Simulation summary

When rhombohedral Ga<sub>2</sub>Y<sub>2</sub>Se [#166] ((0001) plane strained biaxially by +1.5%) is calculated with PBEsol, the volume per atom is 21.9 Å3/atom. When Ba2CoPtN [P4/mmm] (on the lattice of Ca2CoPtN) is calculated with WC, the electronic density of states near the Fermi level (within about 0.2 eV) is 0.355 states/eV per atom.